Calculated properties

According to HSE06, the (010) face of MgLa₃Pt₂AuIn₂ (Amm2) (13.2 Å slab) has a DOS near EF (about ±0.2 eV) of 0.588 states/eV per atom.

As measured, SiO2 (amorphous) has an electron affinity of 0.9 eV (298 K). At the r²SCAN+D4 level, the (101) face of alpha-cristobalite silicon dioxide (8.2 Å slab) shows an electron affinity (EA) of 2.73 eV.